Simulation summary

1. gallium nitride (GaN), Si_Ga–V_Ga center, charge -2, C1 symmetry, local vibrational mode: the highest of 6 found about its light atoms, mainly a stretch of N-Si: DFT (r2SCAN) (remark: the defect has a further local mode, which wasn't calculated) harmonic vibrational frequency 946 cm-1, harmonic LVM frequency ω with ³⁰Si instead of ²⁸Si as the defect Si atom 938 cm-1, harmonic LVM frequency for ¹⁵N instead of ¹⁴N at one nitrogen located 1.69 Å from the defect silicon 923 cm-1
2. a-InGaO (In:Ga = 1:2), O atom (of a hydroxyl; neighbours Ga at 1.85 Å (which has 4 O), In at 2.35 Å (6 O), In at 2.49 Å (6 O); H at 1.013 Å; 1.01 Å from the defect) at interstitial H (charge +1; as a hydroxyl; nearest metals Ga at 2.4 Å, In at 2.8 Å, Ga at 2.8 Å, In at 3.0 Å and Ga at 3.1 Å): LAK on r²SCAN geometries (remark: such values missed their lab check; a learned potential made the glass) ¹⁷O QCC (C_Q) -4.65 MHz, quadrupole asymmetry parameter η 0.38
3. the gas-phase ligand exchange Rh(hfac)(CO)2 + BH3 → RhH(CO)2 + BH2OC(CF3)(CHC(CF3)(O)), hfac: hexafluoroacetylacetonate: ωB97M-V//ωB97X-D3(BJ) quantum tunnelling correction factor at 100 °C from the Eckart model for the highest transition state 1, quantum tunnelling correction factor at 200 °C from the Eckart model for the highest transition state 1, quantum tunnelling correction factor at 300 °C from the Eckart model for the highest transition state 1, quantum tunnelling correction factor at 400 °C from the Eckart model for the highest transition state 1
4. HBr-adsorbed rutile TiO2(110) (surface density 5.2 HBr nm⁻², no preadsorbed species), removal of one surface atom as H2O(g), lateral cell area of 1.15 nm²: r²SCAN+rVV10 (remark: not checked against measurements; a rebuilt layer, which a real surface needn't reach; an upper bound; sensitive to the slab's thickness) ΔE_removal at the most favorable site found, with any ligands drawn from the surface 1.15 eV
5. cubic yttrium oxide, Ca_Y–Zr_Y center, charge +1, spin 1/2, on the Y site with 6 O at a mean 2.28 Å and the Y site with 6 O at a mean 2.28 Å, about C1 symmetry, nucleus: Y with 6 O at 2.17 to 2.54 Å, 2.54 Å from the atom with the most spin: PBEsol on HSE06 geometries (remark: the isotropic part lacks core polarization) ⁸⁹Y Fermi contact coupling a_iso 6.25 MHz, ⁸⁹Y uniaxial hyperfine constant (A∥ − a_iso)/2 -1.25 MHz
6. the first transition state in the aqueous cleavage of the Si-H bond of SiH(SiH3)2-H (a cluster model of silicon) by water, 6 further explicit waters, in pure water, associative path; at this point: Si-O forms and 2 H transfers: B3LYP-D4/C-PCM d(Si–H) for the bond to the leaving group 1.600 Å, imaginary frequency magnitude 634 cm-1, Si···O distance for the bond being formed 1.970 Å, bond angle between the attacking and departing groups 176 °
7. short-circuited TaN(111)/Pca2_1-Hf0.5Zr0.5O2(001)/TaN(111) heterostructure with each electrode terminated by its Ta plane, 8 cation planes thick, ordered alloy, rock-salt TaN strained to fit the film, abrupt single-domain model, polarization counted from cubic fluorite, with 1/2 O removed and 1/2 N added for each outermost cation at its top interface: LDA on r²SCAN+rVV10 geometries (remark: not checked against measurements; an electrode reconstructed) energy difference between the two polarisation directions (upward minus downward) 0.79 J m⁻²
8. amorphous In-Ga-Zn-O (In:Ga:Zn = 2:3:1), Ga atom (neighbours O at 1.80, 1.84, 1.87 and 1.90 Å; nearest metal In at 3.04 Å; 4.0 Å from the defect) at an O vacancy with one H 2.3 Å away (charge 0; as H on metal; the missing O was bonded to 2 In and 1 Ga; the metals nearest to the vacant site are Ga at 1.6 Å, In at 1.9 Å, In at 3.3 Å, In at 3.4 Å and Ga at 3.6 Å): DFT (r2SCAN) (remark: a learned potential made the glass; this form is never the stable one in HSE06) site-projected s spin magnetisation (PAW sphere) 0.002 electrons, p-projected spin density integrated over the atomic PAW sphere 0.002 electrons, spin-up minus spin-down d occupation in the atom's PAW sphere 0.001 electrons
9. amorphous In-Ga-Zn-O (In:Ga:Zn = 5:1:3), O atom (bonded to 2 In and 2 Zn; 3.22 Å from the defect) at an O vacancy holding one H (charge +1; as H on metal; the missing O was bonded to 1 In, 1 Ga and 1 Zn; nearest metals Ga at 1.7 Å, Zn at 1.8 Å, In at 2.3 Å, Zn at 3.4 Å and In at 3.5 Å): LAK on r²SCAN geometries (remark: such values missed their lab check; a learned potential made the glass) ¹⁷O QCC (C_Q) 2.98 MHz
10. gaseous SiH2, name: silylene: G0W0@ωB97X-D3(BJ)//ωB97X-D3(BJ) binding energy of occupied level 1, counted from the highest, with levels of like energy grouped 9.5 eV, binding energy of occupied level 2, counted from the highest, with levels of like energy grouped 12.2 eV, binding energy of occupied level 3, counted from the highest, with levels of like energy grouped 17.3 eV
11. GaF3(01-12) at its fivefold site, ligand transfer F* + SiCl(CH3)3 → Cl* + SiF(CH3)3, which hands Cl to a top Ga atom (originally bonded to 5 F), lateral cell area of 2.01 nm²: RPBE//r²SCAN+rVV10 (remark: r2SCAN+rVV10 missed its lab check on barriers; a lower path may exist; a more strongly bound state lies off this path; the ligand ends on another atom) maximum energy climb along the path through desorption, from any state to a later one 0.66 eV
12. pristine Pt(111), ordered monolayer of the carboxylic acid C7H5F9O2 (R-COOH → RCOO* + ½ H2, R = 1H,1H,2H,2H-perfluorohexyl), molecules packed at 3 per nm², 1 to a cell: optB88-vdW on rev-vdW-DF2 geometries (remark: this kind of calculation missed its lab check; such changes were mostly too negative; noisy by about 0.05 eV) coating-induced work function change -0.04 eV